Crystal, Symmetry, System, Functional, Remark, Result
nickel (Ni), Fm-3m, "He diffusing interstitially, ferromagnetic, under 1 bar of He, as if the solution stayed dilute and no compound formed", RPBE + harmonic transition-state theory, "not checked against measurements; rough, as the barrier is comparable to kT", common logarithm of the permeability coefficient in atoms per metre per second at 100 °C -47.9; common logarithm of the permeability coefficient in atoms per metre per second at 400 °C -19.0; common logarithm of the permeability coefficient in atoms per metre per second at 800 °C -5.5
copper dialuminide (CuAl2), I4/mcm, "S diffusing interstitially, direction of maximum diffusivity [001], in S2 at 1 bar, extrapolated from infinite dilution, compound phases not considered", RPBE + harmonic transition-state theory on rescaled r2SCAN geometries and vibrations, not checked against measurements, common logarithm of the permeability coefficient in atoms per metre per second at 100 °C 4.5; common logarithm of the permeability coefficient in atoms per metre per second at 400 °C 10.3; common logarithm of the permeability coefficient in atoms per metre per second at 800 °C 13.1
TaSi2, P6222, "F migration by the interstitial mechanism, in the fastest direction, nearly isotropic, under 1 bar each of HF and H2, as if the solution stayed dilute and no compound formed", RPBE + harmonic transition-state theory on rescaled r2SCAN geometries and vibrations, not checked against measurements, common logarithm of the permeability coefficient in atoms per metre per second at 100 °C -43.3; common logarithm of the permeability coefficient in atoms per metre per second at 400 °C -16.1; common logarithm of the permeability coefficient in atoms per metre per second at 800 °C -3.5
titanium disilicide (TiSi2), Fddd, "N diffusing interstitially, a < b < c setting, along [010], where transport is fastest, in 1 bar NH3 + 1 bar H2, extrapolated from the dilute limit with compound formation ignored", RPBE + harmonic transition-state theory on rescaled r2SCAN geometries and vibrations, not checked against measurements, common logarithm of the permeability coefficient in atoms per metre per second at 100 °C -8.6; common logarithm of the permeability coefficient in atoms per metre per second at 400 °C 5.8; common logarithm of the permeability coefficient in atoms per metre per second at 800 °C 12.6
Pd, Fm-3m, "C migration by the interstitial mechanism, under 1 bar each of CH4 and H2, as if the solution stayed dilute and no compound formed", r2SCAN + harmonic transition-state theory, "this method missed its lab check on diffusivities; run without spin, though r2SCAN would give the crystal moments", common logarithm of the permeability coefficient in atoms per metre per second at 100 °C -6.8; common logarithm of the permeability coefficient in atoms per metre per second at 400 °C 8.7
ruthenium aluminide (RuAl), Pm-3m, "N diffusing interstitially, in 1 bar NH3 + 1 bar H2, dilute limit assumed, compound phases excluded", PBEsol + harmonic transition-state theory on rescaled r2SCAN geometries and vibrations, not checked against measurements, common logarithm of the permeability coefficient in atoms per metre per second at 100 °C -18.4; common logarithm of the permeability coefficient in atoms per metre per second at 400 °C 0.5; common logarithm of the permeability coefficient in atoms per metre per second at 800 °C 9.4
vanadium (V), Im-3m, "N diffusing interstitially, exposed to N2 at 1 bar, extrapolated from infinite dilution, ignoring compound formation", r2SCAN + harmonic transition-state theory, "this method missed its lab check on diffusivities; run without spin, though r2SCAN would give the crystal moments; beyond the dilute limit, so only a formal value", common logarithm of the permeability coefficient in atoms per metre per second at 100 °C 42.2; common logarithm of the permeability coefficient in atoms per metre per second at 400 °C 31.4; common logarithm of the permeability coefficient in atoms per metre per second at 800 °C 26.5
titanium nitride (TiN), Fm-3m, "B diffusing interstitially, in 1 bar B2H6 + 1 bar H2, dilute limit assumed, compound phases excluded", r2SCAN + harmonic transition-state theory, not checked against measurements, common logarithm of the permeability coefficient in atoms per metre per second at 100 °C -57.7; common logarithm of the permeability coefficient in atoms per metre per second at 400 °C -19.7; common logarithm of the permeability coefficient in atoms per metre per second at 800 °C -1.9
Ti, P63/mmc, "B migration by the interstitial mechanism, in the fastest direction, within the (001) plane, under 1 bar each of B2H6 and H2, as if the solution stayed dilute and no compound formed", PBEsol + harmonic transition-state theory on rescaled r2SCAN geometries and vibrations, "the same calculation in r2SCAN missed its lab check on diffusivities; beyond the dilute limit, so only a formal value", common logarithm of the permeability coefficient in atoms per metre per second at 100 °C 18.4; common logarithm of the permeability coefficient in atoms per metre per second at 400 °C 22.7; common logarithm of the permeability coefficient in atoms per metre per second at 800 °C 24.9
IrAl, Pm-3m, "N diffusing interstitially, exposed to N2 at 1 bar, extrapolated from infinite dilution, ignoring compound formation", r2SCAN + harmonic transition-state theory, "not checked against measurements; the real crystal is probably full of vacancies, unlike this ideal one", common logarithm of the permeability coefficient in atoms per metre per second at 100 °C -34.5; common logarithm of the permeability coefficient in atoms per metre per second at 400 °C -10.9; common logarithm of the permeability coefficient in atoms per metre per second at 800 °C 0.1
nickel monoaluminide (NiAl), Pm-3m, "P diffusing interstitially, in 1 bar PH3 + 1 bar H2, dilute limit assumed, compound phases excluded", r2SCAN+rVV10 + harmonic transition-state theory on rescaled r2SCAN geometries and vibrations, not checked against measurements, common logarithm of the permeability coefficient in atoms per metre per second at 100 °C -34.5; common logarithm of the permeability coefficient in atoms per metre per second at 400 °C -8.8; common logarithm of the permeability coefficient in atoms per metre per second at 800 °C 3.2
TiAl3, I4/mmm, "O migration by the interstitial mechanism, in the fastest direction, nearly isotropic, under 1 bar of O2, as if the solution stayed dilute and no compound formed", r2SCAN+rVV10 + harmonic transition-state theory on rescaled r2SCAN geometries and vibrations, "not checked against measurements; beyond the dilute limit, so only a formal value", common logarithm of the permeability coefficient in atoms per metre per second at 100 °C 45.0; common logarithm of the permeability coefficient in atoms per metre per second at 400 °C 32.9; common logarithm of the permeability coefficient in atoms per metre per second at 800 °C 27.5
purple plague (AuAl2), Fm-3m, "C diffusing interstitially, in 1 bar CH4 + 1 bar H2, dilute limit assumed, compound phases excluded", r2SCAN + harmonic transition-state theory, not checked against measurements, common logarithm of the permeability coefficient in atoms per metre per second at 100 °C -39.5; common logarithm of the permeability coefficient in atoms per metre per second at 400 °C -9.1; common logarithm of the permeability coefficient in atoms per metre per second at 800 °C 5.2
ZrN, Fm-3m, "C migration by the interstitial mechanism, at rest C takes a site of N and pushes that atom out, under 1 bar each of CH4 and H2, as if the solution stayed dilute and no compound formed", PBEsol + harmonic transition-state theory on rescaled r2SCAN geometries and vibrations, not checked against measurements, common logarithm of the permeability coefficient in atoms per metre per second at 100 °C -71.7; common logarithm of the permeability coefficient in atoms per metre per second at 400 °C -27.3; common logarithm of the permeability coefficient in atoms per metre per second at 800 °C -6.5
TiAl, P4/mmm, "H migration by the interstitial mechanism, no tunneling, in the fastest direction, within the (001) plane, under 1 bar of H2, as if the solution stayed dilute and no compound formed", PBEsol + harmonic transition-state theory on rescaled r2SCAN geometries and vibrations, "not checked against measurements; run without spin, though r2SCAN would give the crystal moments; beyond the dilute limit, so only a formal value", common logarithm of the permeability coefficient in atoms per metre per second at 100 °C 14.7; common logarithm of the permeability coefficient in atoms per metre per second at 400 °C 16.7
ScAl, Pm-3m, "Cl diffusing interstitially, in 1 bar HCl + 1 bar H2, dilute limit assumed, compound phases excluded", PBEsol + harmonic transition-state theory on rescaled r2SCAN geometries and vibrations, not checked against measurements, common logarithm of the permeability coefficient in atoms per metre per second at 100 °C -23.1; common logarithm of the permeability coefficient in atoms per metre per second at 400 °C -5.0; common logarithm of the permeability coefficient in atoms per metre per second at 800 °C 3.5
iridium monosilicide (IrSi), Pnma, "N diffusing interstitially, direction of maximum diffusivity [010], in N2 at 1 bar, extrapolated from infinite dilution, compound phases not considered", RPBE + harmonic transition-state theory on rescaled r2SCAN geometries and vibrations, not checked against measurements; reaching this path from the most stable site may cost more, common logarithm of the permeability coefficient in atoms per metre per second at 100 °C -26.2; common logarithm of the permeability coefficient in atoms per metre per second at 400 °C -6.7; common logarithm of the permeability coefficient in atoms per metre per second at 800 °C 2.4
Rh, Fm-3m, "C migration by the interstitial mechanism, under 1 bar each of CH4 and H2, as if the solution stayed dilute and no compound formed", RPBE + harmonic transition-state theory on rescaled r2SCAN geometries and vibrations, the same calculation in r2SCAN missed its lab check on diffusivities, common logarithm of the permeability coefficient in atoms per metre per second at 100 °C -18.2; common logarithm of the permeability coefficient in atoms per metre per second at 400 °C 2.3; common logarithm of the permeability coefficient in atoms per metre per second at 800 °C 12.1
TiAlN2, I41/amd, "O migration by the interstitial mechanism, at rest O takes a site of N and pushes that atom out, in the fastest direction, within the (001) plane, under 1 bar of O2, as if the solution stayed dilute and no compound formed", PBEsol + harmonic transition-state theory on rescaled r2SCAN geometries and vibrations, not checked against measurements, common logarithm of the permeability coefficient in atoms per metre per second at 100 °C -22.9; common logarithm of the permeability coefficient in atoms per metre per second at 400 °C -4.7; common logarithm of the permeability coefficient in atoms per metre per second at 800 °C 3.7
cobalt (Co), Fm-3m, "F diffusing interstitially, FM, p(F2) = 1 bar, dilute-solution approximation, compound formation neglected", PBEsol + harmonic transition-state theory on rescaled RPBE geometries and vibrations, not checked against measurements, common logarithm of the permeability coefficient in atoms per metre per second at 100 °C -10.9; common logarithm of the permeability coefficient in atoms per metre per second at 400 °C 2.1; common logarithm of the permeability coefficient in atoms per metre per second at 800 °C 8.2
Cu, Fm-3m, "B migration by the interstitial mechanism, under 1 bar each of B2H6 and H2, as if the solution stayed dilute and no compound formed", r2SCAN+rVV10 + harmonic transition-state theory on rescaled r2SCAN geometries and vibrations, the same calculation in r2SCAN missed its lab check on diffusivities, common logarithm of the permeability coefficient in atoms per metre per second at 100 °C -6.4; common logarithm of the permeability coefficient in atoms per metre per second at 400 °C 9.1; common logarithm of the permeability coefficient in atoms per metre per second at 800 °C 16.4
silver (Ag), Fm-3m, "F diffusing interstitially, exposed to F2 at 1 bar, extrapolated from infinite dilution, ignoring compound formation", r2SCAN+rVV10 + harmonic transition-state theory on rescaled r2SCAN geometries and vibrations, "not checked against measurements; beyond the dilute limit, so only a formal value", common logarithm of the permeability coefficient in atoms per metre per second at 100 °C 30.4; common logarithm of the permeability coefficient in atoms per metre per second at 400 °C 25.0; common logarithm of the permeability coefficient in atoms per metre per second at 800 °C 22.6
OsAl, Pm-3m, "B diffusing interstitially, in 1 bar B2H6 + 1 bar H2, dilute limit assumed, compound phases excluded", r2SCAN + harmonic transition-state theory, "not checked against measurements; beyond the dilute limit, so only a formal value", common logarithm of the permeability coefficient in atoms per metre per second at 800 °C 15.6
aluminum (Al), Fm-3m, "O diffusing interstitially, in 1 bar H2O + 1 bar H2, dilute limit assumed, compound phases excluded", r2SCAN+rVV10 + harmonic transition-state theory on rescaled r2SCAN geometries and vibrations, "the same calculation in r2SCAN missed its lab check on diffusivities; beyond the dilute limit, so only a formal value", common logarithm of the permeability coefficient in atoms per metre per second at 100 °C 22.0; common logarithm of the permeability coefficient in atoms per metre per second at 400 °C 21.6; common logarithm of the permeability coefficient in atoms per metre per second at 800 °C 21.5